SnGe (space group R-3m), +1% biaxial strain in the (0001) plane / HSE06 / calculated band-gap energy: 0.00 eV